Calculated properties

sinoite (disilicon dinitride oxide), bismuth incorporated on the silicon sublattice (Bi_{Si}), overall spin moment 0 μB when the defect charge is +1, 1 μB when it is 0 by DD-r2SCAN (remark: such barriers missed their lab check, and real ones can be far lower) => classical capture barrier from the configuration-coordinate curves (hole capture at charge 0) 0.52 eV, Marcus capture barrier (hole capture at charge 0) 0.37 eV
α-quartz GeO2 (P3121), N on O's site next to N on O's site, charge +1, C1 symmetry, local vibrational mode: the 2nd highest of 5, in a phonon gap by PBEsol at r2SCAN's lattice (remark: its lab check passed, but had no case like this) => harmonic wavenumber 780 cm-1
monoclinic HfO₂(1̄11) fluorinated to 18.3 F atoms/nm², surface F atom (bonded to Hf; 0.4 Å below the adsorbate-free surface's top heavy atom) beside intact adsorbed N2H4, areal coverage of 0.76 per square nanometer by r2SCAN ΔSCF on r2SCAN+rVV10 geometries (remark: its lab check passed, but had no case like this; the surface is metastable, as it has a lower form; a bond of the surface opens) => core-level F 1s binding energy (from the vacuum level of the adsorbate-free surface, calibrated to one measured line) 691.17 eV
diamond cubic silicon, indium-gold pair (In_{Si}–Au_{Si}), charge +1, spin 1/2, about Cs symmetry, nucleus: Au with 3 Si at 2.40 to 2.43 Å and 1 In at 2.73 Å, part of the defect, 2.4 Å from the atom with the most spin by r2SCAN on HSE06 geometries => net spin on the atom (in its Voronoi cell) 0.128 electrons
cubic ordered Mg₀.₁₂₅Zn₀.₈₇₅Se (F4̄3m), niobium incorporated on the magnesium sublattice (Nb_{Mg}), ordered alloy by r²SCAN => distance from the Nb atom to its nearest neighbour, Se (charge +3) 2.41 Å, displacement of the Nb atom from the lattice site (charge +3) 0.03 Å, distance from the Nb atom to its nearest neighbour, Se (charge +2) 2.48 Å, displacement of the Nb atom from the lattice site (charge +2) 0.03 Å, distance from the Nb atom to its nearest neighbour, Se (charge +1) 2.54 Å, displacement of the Nb atom from the lattice site (charge +1) 0.02 Å
solid Li2(hmds)2(C5H10O)2 (C5H10O has SMILES C1CCOCC1), crystalline molecular solid, P21/c symmetry, primitive-cell Z = 4 by rev-vdW-DF2 => mean Li-O bond length 1.939 Å, mean bridged Li-Li distance 2.440 Å, mean Li-N bond length 2.021 Å, shortest intermolecular H-H contact 2.17 Å, shortest intermolecular C-H contact 2.78 Å, shortest intermolecular C-C contact 3.57 Å
amorphous InGaZnO4 (cooled at 3 K/ps), O atom (bonded to 1 In, 1 Ga and 1 Zn; 3.04 Å from the defect) at an O vacancy holding two H (charge 0; as two H on metals; the missing O was bonded to 2 In and 2 Zn; nearest metals In at 2.0 Å, Zn at 2.0 Å, Zn at 2.2 Å, In at 2.7 Å and Ga at 3.3 Å) by LAK on r2SCAN geometries (remark: such values missed their lab check; a learned potential made the glass) => quadrupole coupling C_Q of ¹⁷O 4.41 MHz
initially bare 4H-SiC(11-20), after adsorbing 18.6 H per nm², 1.07 nm² cell by r2SCAN+rVV10 (remark: a rebuilt layer, which a real surface needn't reach) => mean Bader charge before the modification (surface Si bonded to 1 H of the added atoms) 2.75 e, mean Bader charge after the modification (surface Si bonded to 1 H of the added atoms) 2.89 e, mean length of the intact back bonds to C before the modification (surface Si bonded to 1 H of the added atoms) 1.794 Å, mean length of the intact back bonds to C after the modification (surface Si bonded to 1 H of the added atoms) 1.868 Å
Br-substituted α-Al₂O₃(11̄02) (initially bare, 1.6 O replaced per nm², 2 Br per replaced O), removal of one surface atom as AlBr3(g), surface unit cell of 1.22 nm² by RPBE//r2SCAN+rVV10 (remark: not checked against measurements; a rebuilt layer, which a real surface needn't reach; an upper bound) => removal energy (at the easiest site found, with any ligands taken from the surface) 2.40 eV
C on O's site with added H near the interface of amorphous SiO2 on β-Ga2O3(-201), 3.2 Å deep, β-Ga₂O₃ side of interface 1 by HSE (remark: one site in one model) => net spin moment (charge state +4) 1 μB, largest Hirshfeld spin of one atom, on C (charge state +4) 0.33 μB
reaction (Cp)* → cyclo[CCHCHCHCH]* + H* on Si/Ti-terminated C54-TiSi2(131) (axes a < b < c) by optB88-vdW//rev-vdW-DF2 (remark: not checked against measurements) => reaction energy (each species adsorbed separately) 0.15 eV
formation of Ir(CH₂CHCH₂)(CO)₂* and CO* from Ir(CH₂CHCH₂)(CO)₃* on iridium (111) precovered with NH at an areal density of 5.6 × 10¹⁴ cm⁻², 1.61 nm² surface supercell by harmonic transition-state theory on rev-vdW-DF2 (remark: this method missed its lab check on clean surfaces' barriers; a bond is so stretched that an adsorbate may be little more than its pieces; a ligand is bound by another atom than usual; the layer rearranges into a higher form than its reference, and a lower one may exist; an adsorbed state may be short-lived; the layer has a lower arrangement that the search missed; the search may have missed a lower arrangement of the layer; may be too fast, as any rise to the separated fragments isn't counted) => log10 of the forward rate constant in s⁻¹ (200 °C) 12.9, log10 of the forward rate constant in s⁻¹ (300 °C) 12.9, log10 of the forward rate constant in s⁻¹ (400 °C) 12.8
gas-phase ion-pair formation e⁻ + CH2NMe2 → NMe2⁺ (rearranged) + CH2⁻ + e⁻, parent molecule: dimethylaminomethyl radical by r2SCAN-D4//ωB97X-D3(BJ) (remark: not checked against measurements) => thermochemical threshold energy at 0 K 9.28 eV
(100) surface of HfF₄, ligand transfer F* + BF2Cl → Cl* + BF3, which hands Cl to a top Hf atom (originally bonded to 6 F), surface unit cell of 1.52 nm² by RPBE//r2SCAN+rVV10 (remark: not checked against measurements) => adsorption energy before reaction (negative if bound) 0.67 eV, reaction energy (from the separated reactants to the separated products) -0.20 eV, reaction energy (from the separated reactants to the adsorbed products, before desorption) 0.43 eV, desorption energy of the gaseous product -0.63 eV
thermal ALD of ZrAl3 on Al-terminated D023-ZrAl3(110) from Zr(N(CH3)2)3Cp, then Al(C2H5)3, doses: 10 Pa for 2 s then 100 Pa for 10 s, with 5 s purges by a mean-field microkinetic model on optB88-vdW//rev-vdW-DF2 (worse than guessing on published processes) (remark: this model missed its lab check; the model has no sink for the precursor's carbon, so any that stays limits growth; no growth of ZrAl3, with solid AlN favoured; that may be false, as this functional puts deposition too far uphill; the co-reactant alone keeps depositing its own metal; not yet steady) => net Al growth per cycle (300 °C) 0.11 atoms/nm², net Zr growth per cycle (300 °C) 0.00 atoms/nm²
cubic copper (Fm3̄m), Ag randomly substituted for Cu, mean over directions with stationary atoms, 12.0 defects for every 100 sites of the host lattice by r2SCAN + Kubo-Greenwood on PBEsol geometries => residual resistivity 0.90 μΩ cm, residual resistivity per defect concentration 0.075 μΩ cm per % of sites
Co substituting for Cu at the Σ5 (310)[001] symmetric tilt grain boundary in θ-CuAl2, 2.2 solute atoms per nm² by r2SCAN + Landauer transport (remark: this method missed its lab check on pure metals' clean boundaries; may include another fault beside the boundary; may not be converged) => specific resistance added to the clean boundary's 0.118 fΩ m², specific resistance 0.621 fΩ m², mean electron reflection probability 36.4 %, Landauer conductance per area 0.5872 ×10¹⁵ S/m²
free-standing (001) slab of monoclinic (P21/c) Hf₀.₅Zr₀.₅O₂ with 6 cation layers, Hf and Zr in alternate planes, 2×1 cell, bare, doped with 1 Ge for Hf per 53 Å² cell, dopants in the middle layers by PBEsol on r2SCAN+rVV10 geometries (remark: not checked against measurements; its sign can depend on which middle layer the dopants took) => change on doping in the vacuum-level step (face with the higher vacuum level before doping minus face with the lower vacuum level before doping) 0.16 eV
a-In–Ga–Zn–O with cation ratio In:Ga:Zn = 1:2:1, O atom (bonded to 3 In and 1 Ga; 3.51 Å from the defect) at interstitial H (charge -1; as a hydroxyl; nearest metals Zn at 2.5 Å, Ga at 2.5 Å, Ga at 2.6 Å, Zn at 2.9 Å and Ga at 3.1 Å) by HSE06 on r2SCAN geometries (remark: such values missed their lab check; a learned potential made the glass; it may ionize in a larger cell; metals trap two of the electrons, and in HSE06 such forms are almost never as stable as charge +1; includes a lasting rearrangement of the glass) => quadrupole coupling C_Q of ¹⁷O 3.42 MHz
cubic rocksalt (B1) Al₀.₇₅Sc₀.₂₅N with calcium and silicon substituting 4.17% and 4.17% of the cations, respectively, fully relaxed, single Al₃₂Sc₁₂Si₂Ca₂N₄₈ SQS by HSE06 on r2SCAN+rVV10 geometries (remark: the same calculation in r2SCAN+rVV10 missed its lab check) => energy relative to the wurtzite phase 208.9 meV per formula unit
hydrogen-passivated (2×1) reconstruction of the germanium (001) surface, outside the reaction site, reaction SiH3CH3(g) → SiH3* + CH3* (dissociative adsorption; SiH3 goes to the Sn atom and CH3 to the Ge atom) at the two atoms of one dimer (bare Ge and bare Sn), surface cell area 2.56 nm² by rev-vdW-DF2//r2SCAN+rVV10 (remark: r2SCAN+rVV10 missed its lab check on barriers; the saddle covers only part of the step) => activation barrier (from the adsorbed state) 1.43 eV, transition-state energy (relative to the separated reactants) 1.00 eV
cubic cobalt disilicide (Fm3̄m), gallium impurity atoms dissolved, element-rich limits at μi = μi(pure element) or where a vacancy formation energy reaches zero, other compounds neglected by PBEsol on r2SCAN geometries (remark: not checked against measurements; a lower, disordered structure isn't counted; this route is in doubt) => equilibrium activation energy of diffusion as an interstitial, from its most stable site (Co-rich) 4.50 eV, equilibrium activation energy of diffusion as an interstitial, from its most stable site (Si-rich) 3.87 eV
a-In–Ga–Zn–O with cation ratio In:Ga:Zn = 2:3:1, O atom (bonded to 2 In and 2 Ga; to 1 In and 2 Ga without the defect; 3.32 Å from the defect) at interstitial H (charge -1; as a hydroxyl; nearest metals Zn at 2.3 Å, Zn at 2.4 Å, In at 2.6 Å, Ga at 2.6 Å and Ga at 2.7 Å) by HSE06 on r2SCAN geometries (remark: such values missed their lab check; a learned potential made the glass; metals trap two of the electrons, and in HSE06 such forms are almost never as stable as charge +1; includes a lasting rearrangement of the glass) => quadrupole coupling C_Q of ¹⁷O -1.11 MHz
a-In–Ga–Zn–O with cation ratio In:Ga:Zn = 3:1:1, O atom (bonded to 4 In; 3.84 Å from the defect) at an O vacancy with one H 2.2 Å away (charge -1; as H on metal; the missing O was bonded to 2 In and 1 Zn; the metals nearest to the vacant site are In at 1.6 Å, Zn at 1.7 Å, In at 2.4 Å, Ga at 3.3 Å and In at 3.5 Å) by r²SCAN (remark: not checked against measurements; a learned potential made the glass; it may ionize in a larger cell; metals trap two of the electrons, and in HSE06 such forms are almost never as stable as charge +1; without the cell's charged background, about 0.2 eV higher per unit of positive charge; with the core hole its sign may differ) => initial-state O 1s binding-energy shift (relative to its element's mean in the defect-free film) 0.00 eV, initial-state O 1s binding-energy shift (relative to the same atom without the defect) -0.05 eV
dissociation step *CHC → *CH + *C on the (0001) facet of Ti₅Si₃ terminated by both Si and Ti by harmonic transition-state theory on r2SCAN+rVV10//rev-vdW-DF2 (remark: the same calculation in rev-vdW-DF2 missed its lab check on barriers; run without spin, with rev-vdW-DF2's change with spin added; the program warned about an electronic state) => log10 of the forward rate constant in s⁻¹ (200 °C) -7.8, log10 of the forward rate constant in s⁻¹ (300 °C) -4.1, log10 of the forward rate constant in s⁻¹ (400 °C) -1.4
Mo(110) slab with a p(2×1) array of O adatoms in threefold-coordinated hollows (½ monolayer), O atom (in C4H10O3P; bonded to P, and to 2 Mo of the surface) of reacted BuPO3H2 (split into C4H10O3P (on Mo) and H (on O)), areal coverage of 0.55 per square nanometer by r2SCAN ΔSCF on r2SCAN+rVV10 geometries (remark: its lab check passed, but had no case like this; other products may be lower) => core-level O 1s binding energy (from the Fermi level, calibrated to one measured line) 531.77 eV
Sb5 cluster adsorbed on clean ZrN(100), lowest-energy structure found, unreacted with the surface by RPBE (remark: the same calculation in r2SCAN+rVV10 missed its lab check; the program warned about an electronic state; the flat form isn't level) => energy to detach one atom as an isolated adatom -0.30 eV
polar orthorhombic (Pca21) Hf0.5Zr0.5O2 with La on 6.25% of the cation sites, Y on 6.25% of the cation sites and compensating vacancies on 3.12% of the O sites, stress-free, one quasi-random Hf14Zr14La2Y2O62 cell, single domain, axis 1 the long one and 3 along the polarization as counted from fluorite by HSE (remark: not checked against measurements) => piezoelectric constant e33 -0.72 C/m², piezoelectric constant e31 -0.77 C/m², piezoelectric constant e32 -0.92 C/m², piezoelectric constant e15 0.05 C/m², piezoelectric constant e24 0.62 C/m²
HI adsorbed on Si-terminated tetragonal MoSi2(112) precovered with 5.6 I per nm², 1.24 nm² cell by r2SCAN+rVV10//rev-vdW-DF2 (remark: the same calculation in rev-vdW-DF2 missed its lab check on clean surfaces; the surface itself rearranges; an adsorbed state may be short-lived; the search may have missed a lower arrangement of the layer) => change in adsorption energy from the clean surface (positive if weaker) 0.08 eV
β-Si₃N₄(0001) functionalized with NH₂ at 6.0/nm² and NH at 6.0/nm², band of the rock of NH2 bonded to Si (3 modes per cell) at the reacting site before the step N-H* + HfCp(NMe2)3 → N-Hf(C5H5)(NMe2)2* + HNMe2, 1.5 nm² supercell by GGA-PBEsol (remark: not checked against measurements; rough, from few k-points) => infrared intensity (per cell, summed over both in-plane directions) 370 km/mol
Q³ α-cristobalite SiO₂(101) surface (4.9 SiOH nm⁻²), band of the O-H stretch of hydrogen-bonded OH bonded to Si (one mode per cell) at the reacting site after the step O-H* + Hf(MeCp)2Me(OMe) → O-Hf(MeCp)2Me* + MeOH, 1.6 nm² supercell by GGA-PBEsol (remark: such values missed their lab check in r2SCAN+rVV10; the product may have lower forms) => harmonic wavenumber 3371 cm-1
splitting of Ge(SiH₃)₃-OH (SiGe model cluster) at the Ge–O bond by H₂O₂ (its O–O bond remaining unbroken) under aqueous conditions, 3 additional explicit water molecules, 1 M etchant, direct pathway without adduct formation by ωB97M-V/C-PCM//B3LYP-D4 (remark: this method missed its lab check) => Gibbs energy of the reactant complex relative to the separated reactants (25 °C) 18.3 kJ/mol, Gibbs energy of the transition state relative to the separated reactants (Ge-O forms, Ge-O breaks and 4 H transfers, 25 °C) 107.3 kJ/mol, Gibbs energy of the product complex relative to the separated reactants (25 °C) 16.9 kJ/mol